Computed values

HSE predicts that a (100)-oriented HfSi2C3 surface (Imm2, orthorhombic) (6.4 Å film) has a calculated minimum direct energy gap of 1.690 eV.
HSE gives a (11-20)-oriented AlGa2InO6 surface (R-3, rhombohedral) (10.3 Å film) a calculated minimum direct energy gap of 3.864 eV.